| Crystal | Space group | Method | Result |
|---|---|---|---|
| CaBi2TaO8 | Cmmm | DFT (r2SCAN) | states at the Fermi level per eV per atom of its element (Ca 3d) 0.020; states at the Fermi level per eV per atom of its element (Bi 6s) 0.25; states at the Fermi level per eV per atom of its element (Bi 6p) 0.009; states at the Fermi level per eV per atom of its element (Ta 5d) 0.090; states at the Fermi level per eV per atom of its element (O 2p) 0.13 |
| Pa2O2Se | P-3m1 | DFT (r2SCAN) | absorption of a small sphere in water (400 to 700 nm) 32 μm²/μm³; absorption of a small sphere in water (700 to 1350 nm) 8.2 μm²/μm³ |
| Cu2HfSe2S | C2/m | DFT (r2SCAN) | energy of formation -0.91 eV/atom |
| Y6InP2S3 | C2/m | DFT (r2SCAN) | reflectance (450 nm) 29 %; reflectance (550 nm) 30 %; reflectance (633 nm) 35 %; reflectance (650 nm) 37 % |
| double perovskite Cs2NaInF6 | - | r²SCAN+SOC | valence spin splitting 0.00 meV; valence spin splitting coefficient α 0.00 eV Å; conduction spin splitting 0.00 meV; conduction spin splitting coefficient α 0.00 eV Å |
| SrIr4Bi12 | Im-3 | r²SCAN+rVV10 | colour CIELAB (L*) 81; colour CIELAB (a*) 0.00; colour CIELAB (b*) 0.00; colour CIELAB (C*) 0.00 |
| KSrNpO4 | I4mm | hybrid DFT (HSE06) | calculated band gap 2.63 eV |
| Mg4CuAu3 | R-3m | DFT (r2SCAN) | reflectance (450 nm) 85 %; reflectance (550 nm) 87 %; reflectance (633 nm) 86 %; reflectance (650 nm) 85 % |
| K2Li2NpO4 | C2/m | r²SCAN+U | electrons per atom (filled shells, K 3p) 5.9; band centre from the valence band top (filled shells, K 3p) -14.44 eV; electrons per atom (filled shells, Np 6d) 1.5; band centre from the valence band top (filled shells, Np 6d) -3.85 eV; electrons per atom (filled shells, Np 5f) 3.8; band centre from the valence band top (filled shells, Np 5f) -1.04 eV |
| PbV(PO4)2 | C2/m | r²SCAN+U shifted to the HSE06 gap | onset of direct absorption at 1 per μm 3.82 eV; calculated onset above band gap 0.83 eV; onset of direct absorption at 10 per μm 3.99 eV; direct absorption at 589 nm 0.00 per μm; efficiency of an ideal solar cell 0.5 μm thick by direct absorption 1.4 % |
| CaLaNi2 | R3m | r²SCAN+rVV10 | electrons per atom (filled shells, La 5d) 2.3; band centre from the Fermi level (filled shells, La 5d) -1.97 eV; electrons per atom (filled shells, La 4f) 0.2; band centre from the Fermi level (filled shells, La 4f) -1.92 eV; electrons per atom (filled shells, Ni 3d) 8.9; band centre from the Fermi level (filled shells, Ni 3d) -2.11 eV |
| Li2ZrSe3 | C2/m | DFT (r2SCAN) | energy of formation -1.54 eV/atom |
| MgMn4P2 | Cmmm | DFT (r2SCAN) | mean Bader charge (Mg) 1.59 e; mean Bader charge (Mn) 0.28 e; mean Bader charge (P) -1.36 e |
| CaZn2Al6 | P4/mmm | DFT (r2SCAN) | shear modulus 35.0 GPa; Young's modulus 91.1 GPa; Poisson ratio 0.30; density 3.47 g/cm³; hydrostatic bulk modulus 76.4 GPa; universal anisotropy index 0.19 |
| LaPd2SnBi | P4/nmm | DFT (r2SCAN) | energy of formation -0.80 eV/atom |
| MgNiCo5O12 | P1 | r²SCAN+U+rVV10 | electron mass within layers 14 m_e; electron density of states mass 13 m_e; effective density of conduction states at 300 K 1.2e+21 per cm³; distance to the next conduction band of its spin 0.07 eV; hole mass 9.1 m_e; hole mass within layers 6.4 m_e |
| Rb3LaO3 | Imma | DFT (r2SCAN) | energy of formation -2.04 eV/atom |
| CsCe2Br7 | Pnma | hybrid DFT (HSE06) | calculated least direct gap 4.34 eV |
| Ti3Fe8Sn | R3m | DFT (r2SCAN) | volume 13.6 Å³/atom |
| La2Cu2As3O | P2_1/m | DFT (r2SCAN) | plasma frequency 2.41 eV; rms Fermi velocity 2.98 ×10⁵ m/s; resistivity times mean free path 27.2 ×10⁻¹⁶ Ω m²; lowest plasma frequency 0.75 eV; highest plasma frequency 2.96 eV; resistivity times mean free path along best axis 18.8 ×10⁻¹⁶ Ω m² |
| Hf4CoPdP2 | Pm | DFT (r2SCAN) | states at Fermi level with spin-orbit coupling 0.51 per eV per atom |
| IrAu3Zn4 | P4/mmm | DFT (r2SCAN) | states at Fermi level with spin-orbit coupling 0.24 per eV per atom |
| Co2AgAl3 | P4/mmm | DFT (r2SCAN) | shear modulus 81.9 GPa; Young's modulus 206 GPa; Poisson ratio 0.26; density 6.53 g/cm³; hydrostatic bulk modulus 142 GPa; universal anisotropy index 0.43 |
| Cu5SnP | P4/mmm | DFT (r2SCAN) | colour CIELAB (L*) 72; colour CIELAB (a*) -1; colour CIELAB (b*) -2; colour CIELAB (C*) 2 |
| Nb6AuIn | Pm-3 | DFT (r2SCAN) | reflectance (450 nm) 61 %; reflectance (550 nm) 63 %; reflectance (633 nm) 65 %; reflectance (650 nm) 64 % |
| LiBrO4·H2O | C2/c | DFT (r2SCAN) | elastic constant (C44) 13.7 GPa; elastic constant (C55) 16.8 GPa; elastic constant (C66) 18.8 GPa; elastic constant (C15) 0.6 GPa; elastic constant (C25) -0.5 GPa; elastic constant (C35) -1.9 GPa |
| MnPt7Si2 | I4/mmm | DFT (r2SCAN) | nearest neighbours (Pt–Si) 2.42 Å; nearest neighbours (Mn–Pt) 2.80 Å |
| CuNi(CN)4 | Cmcm | r²SCAN+rVV10 | largest spin moment within a sphere 0.70 μB |
| Sc2InGa2 | P4/mbm | DFT (r2SCAN) | absorption of a small sphere in water (400 to 700 nm) 14 μm²/μm³; absorption of a small sphere in water (700 to 1350 nm) 6.1 μm²/μm³ |
| K3Ca2OsO6 | C2/m | DFT (r2SCAN) | net moment 0.00 μB/atom |
| Fe2BP3O12 | P63/m | r²SCAN+U | field gradient Vzz (P) 3.74 ×10²¹ V/m²; field gradient's asymmetry (P) 0.18 |
| RbMn3FeO8 | Cm | r²SCAN+U shifted to the HSE06 gap | calculated onset above band gap 0.25 eV; onset of direct absorption at 10 per μm 3.30 eV; direct absorption at 589 nm 0.00 per μm; efficiency of an ideal solar cell 0.5 μm thick by direct absorption 5.6 % |